Computed values

When Hg4TeSe3 [Pmn21] is calculated with r2SCAN+rVV10 (remark: only rough, in a semimetal), the second-largest principal plasma energy ħω_p as a fraction of the largest is 0.92.

We ran r²SCAN on ZnLa3N [Pnma] and found that its line resistivity at 8 nm linewidth and 300 K (square cross-section, r2SCAN with any spin-orbit coupling correction) is 177.3 micro-ohm cm, its τ_Drude (300 K, r2SCAN, SOC-corrected where applicable) is 12.5 fs, its electrical resistivity due to phonon scattering at 77 K in the Ziman approximation, using r2SCAN with any correction for spin-orbit interaction is 32.66 micro-ohm cm, its Drude plasma frequency from r2SCAN, SOC-corrected where applicable is 1.56 eV, its relative increase in electron-phonon resistivity with temperature at room temperature in r²SCAN (spin-orbit correction included, if any) is 0.350 % per K and its resistivity anisotropy ρ_max/ρ_min (r2SCAN, with any spin-orbit correction) is 1.72.

We ran Boltzmann equation in r2SCAN+rVV10 on Zn2Cd2Te3Se [C2] and found that its r2SCAN BTE coherent share of κ_lat at room temperature is 1.81 %, its κph anisotropy ratio (max/min, 300 K, r2SCAN-BTE) is 1.07, its smallest principal value of the lattice thermal conductivity tensor at room temperature from the Boltzmann transport equation with r²SCAN is 4.46 W/m-K, its mean relative phonon linewidth at room temperature (BTE, r2SCAN) is 1.59 % and its directionally averaged lattice thermal conductivity κL at room temperature from the r2SCAN phonon BTE is 4.62 W/m-K.

We ran r2SCAN+U with independent particles and r2SCAN+U's gap on CuGd3O6 [P-1] and found that its spread of the absorption onset energy E_onset between polarisations is 0.11 eV, its ion-clamped dielectric constant within the independent-particle approximation (IPA) is 6.18, its optical absorption coefficient α at 589 nm is 18.77 per μm and its theoretical maximum solar cell efficiency for a film 30 nm thick is 9.5 %.

We ran r2SCANh on BaCdC2O6 [R-3] (remark: without LO-TO splitting) and found that its highest optical phonon frequency at Γ is 1439 cm^-1.

We ran HSE on Fe8CoZn3O16 [P-4m2] and found that its calculated Eg is 2.49 eV.

When MgLi2Si [P-43m] is calculated with HSE, the lattice contribution to the a-axis thermal conductivity at room temperature (HSE06 + BTE) is 3.38 W/m-K, the phononic thermal conductivity κph parallel to the crystallographic b axis at room temperature from the BTE at the HSE06 level is 3.38 W/m-K, the c-axis lattice thermal conductivity at room temperature from the Boltzmann transport equation with HSE06 is 3.38 W/m-K, the phonon mean-free-path at a normalised accumulated thermal conductivity of 0.5 at room temperature (Peierls–Boltzmann equation, HSE06) is 13.4 nm, the Tr(κL)/3 of the isotope-pure crystal at room temperature from the phonon Boltzmann equation with HSE06 is 3.41 W/m-K and the fractional four-phonon scattering rate Γ4/Γ_tot of heat-carrying phonons at room temperature from the HSE06 Boltzmann transport equation (BTE) is 10.8 %.

When Sm6MgGe2S14 [P3] is calculated with HSE06 with spin-orbit coupling where it matters, at 300 K (remark: without spin-orbit coupling), the m*_DOS,e (HSE06) is 1.26 m_0.